DFT results

Q: What does PBEsol give for Si: silicon with 3 Cu added and 1 Si removed, in charge state +1, structure 593d1e?
A: The relative energy (starting structure = 0) is -1.20 eV.